Simulation summary

Q: What does r2SCAN ΔSCF on r2SCAN+rVV10 geometries give for an F atom (in ClF2; bonded to Cl, and to Hf of the surface) of reacted ClF3 (split into ClF2 (on Hf and O) and F (on Hf)) on hydroxylated m-HfO2(001) slab with 7.6 bridge-bonded OH per nm² of surface (coverage = 0.95/nm2) (remark: not checked against measurements; other products may be lower)?
A: The F 1s binding energy shift with respect to the mean F bonded to Cl in the free ClF3 molecule (3 atoms) is -3.00 eV, the ΔE_IS(F 1s) relative to F bonded to Cl in gaseous ClF3, averaged over 3 such F atoms is -1.20 eV and the final-state relaxation contribution to the F 1s core-level binding-energy shift vs. gaseous ClF3 (F bonded to Cl, mean over 3 such atoms) is -1.80 eV.